{"formula": "tetragonal BaCaTiNbO6", "sg": "P4mm", "xc": "RPBE", "remark": "doubtful: it includes the strain energy of another functional's geometry", "Ba2TiNbO6–Ca2TiNbO6 mixing energy (P4/mmm endmembers as reference) [meV/atom]": -0.338}